Compound  Symmetry  System  Functional  Remark  ε$_s$  lab value
ZnCu$_2$I$_4$  I$\bar{4}$2m  -  r²SCAN+D3(BJ)-ATM  -  6.6  -
N$_2$H$_8$AtCl  F$\bar{4}$3m  at 1.5 GPa  GGA-PBEsol  -  9.1  -
B2CO  I-42d  at 2.5 GPa  GGA-PBEsol  -  11.7  -
SnZnLi$_2$Se$_2$Te$_2$  C2  at the lattice parameters of Li$_2$CdSnSe$_2$Te$_2$  GGA-PBEsol  doubtful  11.3  -
CsRb2BiF6  R3  -  r²SCAN+D3(BJ)-ATM  -  6.4  -
InTaF6  R-3  -  r2SCAN meta-GGA  -  9.1  -
AlYO$_3$  Imma  -3% uniaxial strain parallel to [100]  r2SCAN meta-GGA  -  18.5  unstrained AlYO3 (Pnma): static permittivity = 15.7 (at 10 GHz)
Ga$_3$InCd$_2$O$_8$  R$\bar{3}$m  -  GGA-PBEsol  -  12.0  -
InKO$_2$  P6$_3$/mmc  +2% biaxial strain parallel to (11$\bar{2}$0), zero out-of-plane strain  r²SCAN+D4  -  10.3  -
BeMg3Se2Te2  Pmm2  -  GGA-PBEsol  -  8.6  -
SiSe2O6  P21/c  -  r²SCAN+D3(BJ)  -  7.1  -
LaAcK$_2$Se$_4$  P2/m  at the lattice parameters of K$_2$AcLaS$_4$  r2SCAN meta-GGA  -  10.3  -
Cd$_3$MgTe$_3$S  Cm  -  r2SCAN meta-GGA  -  9.6  -
InB$_4$P$_4$Sb  I$\bar{4}$  -  GGA-PBEsol  -  12.9  -
HfAg$_3$NaS$_4$  P$\bar{4}$3m  strained +3.38% in shear between [001] and [110]  r2SCAN meta-GGA  -  6.8  -
CuBS2  I-42d  +1% biaxial strain in the (110) plane  GGA-PBEsol  -  9.8  -
SiGeO4  I-4  -  r²SCAN+D3(BJ)  -  4.4  -
K2CaBr4  C2/m  -  r2SCAN meta-GGA  -  6.4  -
ScFr$_3$F$_6$  I4/m  -  r2SCAN meta-GGA  -  9.3  -
Cd$_2$MgTe$_3$  Cmc2$_1$  -  GGA-PBEsol  doubtful  9.9  -
MgRb$_2$GeTe$_4$  I$\bar{4}$2m  -  r2SCAN meta-GGA  doubtful  8.5  -
CaBaLi$_2$P$_2$  P$\bar{3}$m1  -  DFT-LDA  doubtful  27.2  -
PbCs$_2$Cl$_2$At$_2$  I4/mmm  under uniaxial strain of +2% in the [110] direction, other dimensions fixed  GGA-PBEsol  -  12.6  -
AgAlO2  P63/mmc  +3% uniaxial strain along [0001]  r2SCAN meta-GGA  -  10.5  -